With rVV10, we obtain for In3AlS6 (space group Cm) (at 2 GPa) (remark: without LO-TO splitting) a highest optical phonon frequency at Γ of 515 cm-1.